At the DFT-PBE level, the (110) surface of FePd3 (Pmmm) (8.9 Å film) shows a net magnetic moment of 1.03 μB per atom.
In the lab, Fe0.5Ni0.5 (alloy, Fm-3m) shows a saturation moment per atom of 1.56 μB (single crystal, 300 K, disordered, volume magnetization). According to DFT (LDA), tetrataenite (NiFe) has a net magnetic moment of 1.50 μB per atom.
At the DFT-PBE level, Fe$_{4}$PbAs (P4mm) shows a net magnetic moment of 1.57 μB per atom.
According to DFT-PBE, the (010) surface of MgCu2O3 (Pmmn) (19.0 Å film) has a net magnetic moment of 0.07 μB per atom.
According to DFT (LDA), the (110) facet of TiMoFe$_{2}$ (P4/mmm) (slab thickness = 4.2 Å) has a net magnetic moment of 0.00 μB per atom.
At the DFT-PBEsol level, the (111) facet of awaruite (Ni$_{3}$Fe) (slab thickness = 8.1 Å) shows a net magnetic moment of 1.21 μB per atom.
According to DFT-PBE, the (111) facet of VAg$_{3}$ (Pm$\bar{3}$m) (slab thickness = 9.5 Å) has a net magnetic moment of 0.88 μB per atom.
At the vdW-DF-C09 level, CoAgCu$_{2}$ (P$\bar{6}$m2) shows a net magnetic moment of 0.41 μB per atom.